DFT results

Within r2SCAN+U, Sr3InCrO6 (R-3c, rhombohedral) is found to have an ab-plane effective electron mass of 0.52 m0 and a m_e* along c of 0.35 m0.